CN–Ge6–H film compressed by 1.7% with a 2D electron density of 25×10¹²/cm²; VASP (PBE, rigid bands); electric-field-induced change in Eg -34 meV; gate-stack CET 1.86 nm
hexagonal Mg2Ni; r²SCAN; total magnetic moment per atom 0.00 μ_B/atom
(0001)-oriented O6ReTa surface (#146); r2SCAN+rVV10 (remark: may be polar); surface energy per unit area 1.28 J/m^2
LaLuSe2S (P21/m); r²SCAN; formation energy from the elements -2.32 eV per atom
calcium orthotellurate (#14); r²SCAN; total magnetic moment per atom 0.00 μ_B/atom
AgBaP7 (#11); r2SCAN+rVV10; total magnetic moment per atom 0.00 μ_B/atom
As2BaO11Ta2 (#167), neutral O vacancy; r²SCAN; net moment change per monovacancy (ΔM_vac) 0.00 μ_B
CsPt4Ra (#216); r2SCAN+rVV10; calculated bandgap energy 0.00 eV
(001)-oriented zirconium monosulfide surface (#129); PBE; surface energy per unit area 0.26 J/m^2
Ti2VB2C2 (R3m); r²SCAN; formation energy from the elements -0.89 eV per atom
F6Hg2Pb (#71); r²SCAN; average volume per atom 15.1 Å^3/atom
AlH4ISr (#2); r²SCAN; formation energy from the elements -0.61 eV per atom
MoS2: monolayer MoS2 with 2 C and 2 H added, and 2 S removed, structure d21174; our DFT code (PBEsol); E_rel (start = 0) -0.22 eV
EuNiSb (#194); r²SCAN; ρ 7.78 g/cm3; energy relative to competing phases 38 meV/atom; cohesive energy per atom 3.90 eV per atom; DOS(EF) 1.24 per eV per atom
PICl4 (Pbcm), (010) surface; HSE06, with the vacuum from r2SCAN+rVV10; HSE06 ionization potential 5.85 eV; hybrid-functional (HSE06) electron affinity at the most stable facet 2.90 eV
Ag3Br3Cs2Te (#4), temperature: 800; PET-MAD corrected by r2SCAN+rVV10, by classical dynamics at 300 K; linear thermal expansivity at 300 K by molecular dynamics using an interatomic potential corrected by density functional theory 36.1 ppm/K
CaSe4Y2 (#166); HSE06+D3; calculated bandgap energy 2.36 eV
LuBiO4 (I-4m2); HSE06; calculated bandgap energy 2.42 eV
BaPtSi3 (#107); r²SCAN; total magnetic moment per atom 0.00 μ_B/atom
(100)-oriented Co2Ge4Sm3 surface (#12); RPBE; H adsorption energy (RPBE) -0.73 eV; CH3 adsorption energy using the revised PBE functional of Hammer, Hansen and Nørskov 0.13 eV; RPBE adsorption energy of H relative to that of CH3 -0.85 eV
Ge3Nb2Zr3 (#193); r²SCAN; total magnetic moment per atom 0.00 μ_B/atom
mercury–oxygen complex in Al12Ga24N36; VASP (PBE+U); hole-capture barrier energy 0.0246 eV; photoluminescence energy 3.17 eV; radiative electron trapping coefficient 3.67 10⁻¹³ cm³/s
AlInAs2/AlGa3Sb4 heterostructure with a cation-first interface and +0% strain in AlGa3Sb4; our DFT code (LDA) (remark: positive if it keeps its carrier in the second material); valence band offset 0.418 eV; conduction-band discontinuity ΔEC -0.375 eV
Al8CaCr4 (#139); r²SCAN; formation energy from the elements -0.25 eV per atom